Computed values

formula	system	theory	remark	Hf(film)–Mo(electrode) contacts per unit interface area [per nm²]	length of the shortest contact between hafnium in the film and molybdenum in the electrode [Å]	⟨d⟩ of Hf(film)–Mo(electrode) contacts [Å]
orthorhombic (Pca2_1) Hf0.5Zr0.5O2(001) ferroelectric capacitor with Mo(110) electrodes at zero bias	8 cation planes thick, ordered alloy, bcc Mo strained to fit the film, abrupt single-domain model, polarization counted from cubic fluorite, with Ti in place of the metal of the electrode's first plane at its top interface, polarized away from the top interface, at the interface that the polarization points toward	r2SCAN+rVV10	not checked against measurements	13.9	2.80	3.25